Simulation summary

When tetragonal FePd8 intermetallic (I4/mmm) is calculated with PBEsol+DMFT, the largest lasting moment of a d shell in the paramagnet is 3.117 μB and the largest instantaneous moment of a d shell is 3.210 μB. When tetragonal barium manganese nickel phosphide BaMnNiP2 (I-4m2) is calculated with WC, the density of states within about 0.2 eV of the Fermi level is 0.541 states/eV per atom. We ran rev-vdW-DF2 on orthorhombic copper chromium selenide Cu2CrSe4 (Fmm2) and found that its lattice constant a is 7.634 Å, its lattice constant b is 7.637 Å, its lattice constant c is 10.47 Å, its density is 5.385 g/cm³ and its mean distance to the nearest neighbour is 2.310 Å. We ran MACE-MPA-0 (machine-learned potential) on HfTiNi2Cu2In2 (I-4) and found that its shear modulus (Hill average) is 30.56 GPa, its Young's modulus (Hill average) is 82.55 GPa, its highest zone-centre vibration of the computed cell is 228.2 cm⁻¹, its energy relative to the P-4m2 order with 100% unlike pairs is 110.7 meV/atom, its Poisson's ratio (Hill average) is 0.351 and its longitudinal speed of sound in a polycrystal is 3.836 km/s. We ran DFT (r2SCAN) on Fe2Co5Ni2Si (P4/mmm) (remark: doubtful: it includes the strain energy of another functional's geometry) and found that its formation energy is 0.31 eV per atom. We ran PBEsol+D3(BJ) on orthorhombic C10H4F2O2Se (Pnma) and found that its mean electron effective mass is 2.67 electron masses. When monoclinic ordered Ge0.125Si0.875 (Cm) (+1.6% equibiaxial strain in (010)) is calculated with MACE-MPA-0 (machine-learned potential), the energy relative to the unstrained cell is 5.742 meV/atom and the mean in-plane stress, positive in tension is 2.716 GPa. When rhombohedral ZnSrSSe (R3m) is calculated with DFT (PBEsol), the computed band gap is 1.64 eV. When orthorhombic MgLa2Co2 intermetallic (Cmmm) (alternating spin-up and spin-down (001) planes) is calculated with DFT (PBEsol), the net magnetic moment is 0.00 μB per atom. We ran r2SCAN+D3(BJ) on monoclinic tantalum platinum selenide TaPtSe4 (P2/m) and found that its lattice constant a is 5.956 Å, its lattice constant b is 3.643 Å, its lattice constant c is 6.276 Å, its density is 8.438 g/cm³, its mean distance to the nearest neighbour is 2.547 Å and its β of the conventional cell is 90.23 °. We ran OFR2 on cubic Mn2CoSn intermetallic (F-43m) (at a pressure of 20 GPa) (remark: doubtful) and found that its density of states within about 0.2 eV of the Fermi level is 0.860 states/eV per atom, its mean Fermi velocity is 1.290 10⁵ m/s, its spin polarisation near the Fermi level is 98.98 % and its largest spin moment on one atom is 2.880 μB. We ran hybrid DFT (HSE06) on trigonal ordered Ba0.5Sr0.5Sc2O4 (P-31m) and found that its volume is 16.7 Å³ per atom.